First-principles data

formula  symmetry  method  enthalpy of formation [eV atom⁻¹]
tetragonal HfSeN2S  I-4m2  PBEsol  -0.2